Computed values

According to r2SCAN+U, nickel oxalate (P21/c, No. 14) (at 300 K) has a cubic forces at classical thermal displacements percent of harmonic of 12, a four phonon percent of heat carrying phonons scattering of 11 and a tunnelling percent of conductivity of 3.
At the r2SCAN+U level, FO4PW (C2/c, No. 15) (at 600 K) shows a cubic forces at classical thermal displacements percent of harmonic of 19, a four phonon percent of heat carrying phonons scattering of 36 and a tunnelling percent of conductivity of 23.
At the r2SCAN level, BeSiP2 (I-42d) (at 300 K) shows a cubic forces at classical thermal displacements percent of harmonic of 14, a four phonon percent of heat carrying phonons scattering of 5 and a tunnelling percent of conductivity of 0.00.
According to r2SCAN+U, CaGe2NiO6 (C2/c, No. 15) (at 600 K) has a cubic forces at classical thermal displacements percent of harmonic of 22, a four phonon percent of heat carrying phonons scattering of 12 and a tunnelling percent of conductivity of 23.